## 15R-ZnS in R3m, (11-20) surface, 3.8 Å film
LDA results
ionization potential (IP): 6.26 eV
expt.: ZnS (phase not stated): ionisation energy 7.6 eV

## rhombohedral WSTe in R3m, nanosheet, thickness of 2 layers
PBE+D3(BJ) results
average nearest-neighbor distance: 2.525 Å
thickness excluding van der Waals radii: 9.955 Å
mean interlayer spacing ⟨d⟩: 6.548 Å

## Al2O3 in P3121, (0001) surface, 11.0 Å film
GGA-PBEsol results
EA: 3.51 eV
expt.: Al2O3 (amorphous): electron affinity 3 eV

## TaNbC2 in P-6m2, (11-20) surface, 4.6 Å film
GGA-PBE results
density of states within about 0.2 eV of the Fermi energy: 0.606 states/eV per atom

## rhombohedral MgCdTe2 in R3m, (11-20) surface, 7.0 Å thick layer
GGA-PBE results
EA: 3.63 eV

## orthorhombic hafnium germanate (HfGeO4) in Cmmm, (100) surface, 13.1 Å thick layer
GGA-PBE results
ionization potential (IP): 7.89 eV

## cubic germanium nitride (Ge3N4) in I-43d, carbon-for-nitrogen substitution (C_{N}), dopant: C, 6.25%
HSE06@PBE results
calculated maximum bandgap in the neighbourhood of the Fermi energy: 2.175 eV
calculated energy of the lowest unoccupied state relative to the highest occupied state: 2.175 eV
total magnetic moment per cell: 1 μB
maximum spin magnetic moment on a single atom: 0.235 μB

## trigonal TiNi3Al2 in P-3m1, (11-20) surface, 4.1 Å thick layer
GGA-PBEsol results
specific surface energy: 1.94 J/m2

## monoclinic Pb4SSe2Te in C2/m, (100) surface, 14.2 Å thick layer
PBE0@PBE results
EA: 3.81 eV

## Ge2Sb4Se3Te5 in Cm, sheet, 2 layers
r²SCAN results
remark: doubtful
ionization potential (IP): 5.88 eV

## rhombohedral CsRbH2 in R-3m
MACE-MPA-0 (machine-learned potential) results
enthalpy of formation: -0.21 eV per atom

## orthorhombic Hf3ZrN4 in Imm2, (100) surface, 7.8 Å thick layer
GGA-PBE results
density of states within about 0.2 eV of the Fermi energy: 0.562 states/eV per atom

## SnMoS4, tantalum-for-molybdenum substitution (Ta_{Mo}) in a sheet, dopant: Ta, 25%
GGA-PBE results
WF: 5.93 eV

## HfZrSe4, neutral hafnium-on-zirconium antisite defect (Hf_{Zr}) in a sheet, calculated in a cell of 24 atoms
r²SCAN results
thickness excluding van der Waals radii: 3.116 Å
mean outward NN displacement Δr around the defect: -0.024 Å
maximum atomic displacement in the host lattice: 0.025 Å

## rhombohedral SiGe in R-3m, (11-20) surface, film thickness: 5.9 Å, termination: H
PET-OMat-S (machine-learned potential) results
surface energy γ relative to the bulk crystal and gas-phase H2: 0.154 J/m2

## trigonal TiTa2Nb3N6 in P3m1, chlorine-for-nitrogen substitution (Cl_{N}) (site 5 of 6), dopant: Cl, 16.7%
vdW-DF-cx results
density of states within about 0.4 eV of the Fermi energy: 0.361 states/eV per atom

## monoclinic NbS2Cl2 in C2/m, nanosheet, 1L
PBE0@PBE results
EA: 3.10 eV

## cubic hafnium (Hf) in Fm-3m, (110) surface, 14.0 Å thick layer
GGA-PBE results
WF: 2.84 eV
expt.: Hf (P63/mmc): work function 3.9 eV (commercially pure, 0.2-3% Zr)

## L10 NiFe in P4/mmm, neutral Ni-on-Fe antisite, 32-atom cell, Fe-rich
GGA-PBEsol results
formation energy: 0.10 eV

## SnP, (100) film, about 12 Å thick, with Al for the outermost Sn
GGA-PBEsol results
WF: 4.70 eV

## rhombohedral AuGaPAs in R3m, (11-20) surface, 7.8 Å thick layer
GGA-PBEsol results
remark: doubtful: it includes the strain energy of another functional's geometry
specific surface energy: 0.45 J/m2

## WZ gallium arsenide, zinc-for-gallium substitution (Zn_{Ga}), 1 in every 24 substituted
PET-MAD-S 1.6 (machine-learned potential) results
substitution energy E_sub: 0.40 eV

## hexagonal zirconium nitride (ZrN) in P63/mmc, (10-10) surface, 11.0 Å thick layer
PBE+rVV10L results
WF: 4.07 eV
expt.: ZrN (Fm-3m): work function 3.9 eV

## orthorhombic hafnia (HfO2) in P21212, (010) surface, 5.1 Å thick layer
optB88-vdW results
EA: 1.78 eV
expt.: HfO2 (phase not stated): electron affinity 2.7 eV